We ran DFT (PBEsol) on ordered Si₀.₅Ge₀.₅ [Cmc2₁, #36] and found that its highest zone-centre vibration of the computed cell is 405.1 cm⁻¹.
When Li2 O1 S1 [P6₃mc, #186] is calculated with PBE+D3(BJ), the highest zone-centre vibration of the computed cell is 649.1 cm⁻¹.
We ran r2SCAN+D3(BJ)-ATM on tetragonal perovskite strontium zirconate and found that its highest zone-centre vibration of the computed cell is 813.7 cm⁻¹.
When an isolated sheet of platinum diselenide is calculated with DFT (PBE), the highest zone-centre vibration of the computed cell is 225.8 cm⁻¹.
We ran MACE-MPA-0+D3(BJ) (machine-learned potential) on ScGaO3 [R3c] and found that its highest zone-centre vibration of the computed cell is 645.7 cm⁻¹.
We ran PET-OMat-S (machine-learned potential) on Hf1 Nb1 Si8 Ti4 Zr2 [Pmm2, #25] and found that its highest zone-centre vibration of the computed cell is 381.5 cm⁻¹.
We ran MEAM (force field) on C1 Si3 [Fmm2, #42] (remark: doubtful: it relaxed to a cell whose proportions differ from the given one's by over 8%) and found that its highest zone-centre vibration of the computed cell is 940.4 cm⁻¹ and its energy of mixing from Si and C in the I4/mmm structure is 197.3 meV/atom.
When ordered Al₀.₇₅Ga₀.₂₅Te [I422, #97] is calculated with PET-OMat-S (machine-learned potential), the highest zone-centre vibration of the computed cell is 326.6 cm⁻¹.
When cubic BaTiO3 [Pm-3m] is calculated with DFT (PBE), the highest zone-centre vibration of the computed cell is 706.9 cm⁻¹.
When Cd3Se2S [Cc] is calculated with Stillinger-Weber (force field), the highest zone-centre vibration of the computed cell is 356.1 cm⁻¹ and the energy of mixing from CdSe and CdS in the F-43m structure is 3.133 meV/atom.
When Cd1 O6 Ta1 V1 [Cm, #8] is calculated with DFT (PBEsol), the highest zone-centre vibration of the computed cell is 865.5 cm⁻¹.
When ordered TlSe₀.₅S₀.₅ [Ima2, #46] is calculated with PET-OMat-S (machine-learned potential), the highest zone-centre vibration of the computed cell is 252.2 cm⁻¹ and the energy of mixing from TlSe and TlS in the I4/mcm structure is 3.883 meV/atom.
When B3 silver chloride is calculated with GFN1-xTB (tight binding), the highest zone-centre vibration of the computed cell is 222.3 cm⁻¹.
When NaLaHfZrO6 [Cm] is calculated with SevenNet-0 (machine-learned potential), the highest zone-centre vibration of the computed cell is 762.8 cm⁻¹ and the energy of mixing from NaLaZr2O6 and NaLaHf2O6 in the Imm2 structure is -0.397 meV/atom.
When Ga8Te4Se3S [P3m1] is calculated with PET-OMat-S+D3(BJ) (machine-learned potential), the highest zone-centre vibration of the computed cell is 291.2 cm⁻¹.
We ran DFT (PBE) on an isolated sheet of Al2 Cl5 F1 and found that its highest zone-centre vibration of the computed cell is 522.6 cm⁻¹.